compound	space group	system	functional	result
V3WSi2C6	No. 156	P3m1 order with 8% unlike pairs	MACE-MPA-0 (machine-learned potential)	V/N 11.4 Å3/atom
GaSiO3	No. 162	-	HSE12	electron band mass 0.40 m₀
HfZr2Zn3	No. 139	I4/mmm order with 67% unlike pairs	DFT-r2SCAN	density 8.524 g/cm3; mean NN distance 2.850 Å; unit-cell edge length a 4.675 Å; c lattice constant 19.86 Å
NbNiSi	No. 74	-	DFT-PBEsol	ΔH_f -0.73 eV atom⁻¹
HgMg2Zn2SeTe4	No. 8	-	DFT-r2SCAN	V/N 30.6 Å3/atom
YScCO	No. 186	on the lattice of YAlCO	DFT-HSE06	theoretical bandgap 2.55 eV
Cd5CuO6	P31m	-	DFT-PBEsol	density of states N(E) averaged over approximately E_F ± 0.4 eV 0.353 states/eV per atom; spin polarisation in the vicinity of the Fermi level -63.18 %; largest on-site spin moment 0.561 μ_B
AuMgBi	No. 156	-	DFT-HSE06	theoretical bandgap 0.00 eV
CdAl4P4Te	R3m	on the lattice of CdAl4P4Se	DFT-HSE06	mean NN distance 2.381 Å; average distance from the Te site to its 4 nearest neighbors 2.687 Å
Ti2CuAl2	No. 107	+2% biaxial strain in the (001) plane, other dimensions held	WC	density of states N(E) averaged over approximately E_F ± 0.2 eV 0.700 states/eV per atom
Ti4MnSe8	No. 166	-	DFT-HSE06	theoretical bandgap 0.00 eV
Pd7Hg	No. 225	-	rSCAN	theoretical bandgap 0.00 eV
Cu9In4	P-43m	at 2.5 GPa	DFT (LDA)	density of states N(E) averaged over approximately E_F ± 0.4 eV 0.186 states/eV per atom
Ta3NbW2C3	No. 156	P3m1 order with 0% unlike pairs	mBEEF	density of states N(E) averaged over approximately E_F ± 0.4 eV 0.349 states/eV per atom
NaMgSb	No. 129	-	DFT-PBEsol	electron band mass 0.40 m₀
MnNi3S4	No. 215	-	PBEsol+SOC	density of states N(E) averaged over approximately E_F ± 0.2 eV 0.498 states/eV per atom